When YScGaN3 (P3m1) (-3% equibiaxial strain in (0001)) is calculated with HSE06, the calculated E_g^dir is 2.726 eV. We ran HSE06@PBE on BaSrHfSnO6 (Pmmm) and found that its calculated E_g^dir is 5.388 eV. When InB2N2P (Cm) is calculated with PBEsol, the ΔH_f is -0.18 eV per atom. We ran PBE0 on BaSrZr2O6 (Cmmm) and found that its calculated energy band gap is 5.45 eV.